- S5 Se1 Sn3 (space group No. 156): r²SCAN+D3(BJ) lowest zone-center optical phonon frequency (negative if imaginary) 21.34 cm-1